| Crystal | Space group | Functional | Theoretical min. direct gap [eV] |
|---|---|---|---|
| Sr4Pb3O10 | I4/mmm, tetragonal | HSE06 hybrid DFT | 1.631 |